| Formula | Space group | Case | Method | Remark | Result |
|---|---|---|---|---|---|
| Pu2C3-type Y2C3 | - | -3% [110] uniaxial strain, lateral dimensions fixed | r²SCAN | doubtful: the cells may differ in a second way, such as a distortion that only some of them made, so their differences needn't come from the stated change | smallest first-neighbour distance of yttrium 2.439 Å |
| KAgO2 | Pmmm, No. 47 | - | HSE | - | conduction-band effective mass 0.73 m_e |
| NaIrS2 | P-3m1, No. 164 | - | LDA | - | ΔH_f -0.85 eV atom⁻¹ |
| Sr2Ir2GeSi | P4mm, No. 99 | - | GGA-PBEsol | - | reflectance R at λ = 589 nm 42.55 %; RI at 589 nm 2.531; k at 589 nm 2.270; RI at 193 nm 1.449; k at 193 nm 1.673 |
| SrMg5Te6 | C2/m, No. 12 | - | r²SCAN | - | cell volume per atom 28.2 Å³ per atom |
| Na2Cd2PSb | R3m, No. 160 | - | PET-OMat-S (machine-learned potential) | - | ΔH_f -0.28 eV atom⁻¹ |
| Rb2LiCrI6 | P-3m1, No. 164 | biaxial ε_∥ = -2.25%, (0001) plane | GGA-PBEsol | - | calculated VBM–CBM gap 0.98 eV |
| LiNbS3 | R-3, No. 148 | - | GGA-PBEsol | doubtful | direction-averaged optical dielectric constant 12.62; directionally averaged long-wavelength refractive index 3.553 |
| Al6MoO12 | R-3, No. 148 | - | r²SCAN | - | G_H 123.1 GPa; E_Hill 315.2 GPa; single-crystal elastic constant C11 403.5 GPa; single-crystal elastic constant C12 139.9 GPa; single-crystal elastic constant C13 174.8 GPa |
| Ni2Au3CuSn6 | P-31c, No. 163 | under an applied pressure of 8 GPa | GGA-PBEsol | - | density of states within about 0.4 eV of the Fermi energy 0.358 states/eV per atom |
| Pb3SSe2 | C2/c, No. 15 | - | HSE | - | cell volume per atom 28.4 Å³ per atom |
| rhombohedral Bi2Se3 | R-3m | +0.5% uniaxial strain along [11-20] | r²SCAN+D3(BJ) | - | elastic strain energy 0.143 meV/atom; uniaxial stress (+ tensile, − compressive) 0.327 GPa |
| In3Al2P5 | C2/m, No. 12 | +2.4% biaxial strain parallel to (001), zero out-of-plane strain | r²SCAN | - | density of states within about 0.2 eV of the Fermi energy 0.439 states/eV per atom; elastic strain energy 13.68 meV/atom; avg. in-plane stress (+ = tension) 4.508 GPa |
| Hf2InN | R3m, No. 160 | - | LAK | doubtful: it includes the strain energy of another functional's geometry | ΔH_f -1.03 eV atom⁻¹ |
| B7N5P2 | R3m, No. 160 | - | SevenNet-0 (machine-learned potential) | without LO-TO splitting | highest-frequency Γ mode without LO–TO splitting 1194 cm⁻¹ |
| NbWS2Se2 | P-3m1, No. 164 | - | rVV10 | - | density of states within about 0.4 eV of the Fermi energy 0.400 states/eV per atom; G_H 28.84 GPa; E_Hill 73.38 GPa; single-crystal elastic constant C11 172.8 GPa; single-crystal elastic constant C12 50.99 GPa; single-crystal elastic constant C13 11.33 GPa |
| SnGe3O8 | C2/m, No. 12 | - | rigid-ion Morse (force field) | - | cell volume per atom 10.0 Å³ per atom |
| CdI2-type SiS2 | - | [0001]–[1-100] shear strain: +6.75% | HSE06+D3 | - | calculated minimum direct band gap 2.815 eV; elastic strain energy 1.229 meV/atom; shearing stress (τ) 0.268 GPa |
| La4As2SbBi | P2/m, No. 10 | - | GGA-PBEsol | - | ΔH_f -1.33 eV atom⁻¹ |
| HfNiCuAl | P-3m1, No. 164 | - | r²SCAN+rVV10 | - | density of states within about 0.2 eV of the Fermi energy 0.422 states/eV per atom |
| Be2SnGePAs3 | P1 | on the lattice of Be2SnPbPAs3 | HSE | - | calculated minimum direct band gap 1.702 eV |
| K2LiBi | Cmcm, No. 63 | - | HSE | - | cell volume per atom 37.6 Å³ per atom |
| V3Mo3Si2 | R32, No. 155 | [1-100]–[0001] shear strain: +5.4% | HSE | - | calculated VBM–CBM gap 0.00 eV |
| ZrHg2Sb | I-4m2, No. 119 | biaxial ε_∥ = -1.6%, (001) plane | r²SCAN | - | (001) out-of-plane strain 1.549 % |